Computed values

low-density amorphous InGaZnO₄ (5.24 g/cm³), O atom (of a hydroxyl; neighbours Ga at 1.88 Å (which has 4 O), Zn at 1.93 Å (4 O); H at 1.005 Å; 1.0 Å from the defect) at interstitial H (charge +1; as a hydroxyl; nearest metals Ga at 2.5 Å, Zn at 2.5 Å, Zn at 2.9 Å, In at 3.1 Å and In at 3.4 Å), 1 eV broadening, energy scale calibrated to ZnO's measured peak by r2SCAN with half a core hole (remark: such values missed their lab check; a learned potential made the glass) => X-ray absorption onset E_onset at the O K edge (0.25 Mb criterion) 534.16 eV, center of mass of the O K-edge XAS spectrum between 528 and 548 eV 540.39 eV, 1st peak energy in O K-XANES (of 2 peaks) 536.8 eV, energy of the 2nd of 2 peaks in the O K-edge XANES 541.0 eV
non-crystalline SiO₂ with 4.1 surface OH groups per square nanometer, reaction O-H* + MoCl5 → O-MoCl4* + HCl at a full inhibitor layer of butyl(dimethylamino)dimethylsilane (bound by SiMe2(nBu)(NMe2) + H* → SiC6H15* + C2H7N; 2.1 per nm²), 1.45 nm² cell by HSE06-D3(BJ)//r2SCAN+rVV10 (remark: not checked against measurements; one patch of a glass that a learned potential made; the slab has a lower form) => ΔE_r for forming the adsorbed products from the non-interacting reactants 0.40 eV, E(separated products) − E(separated reactants) 0.10 eV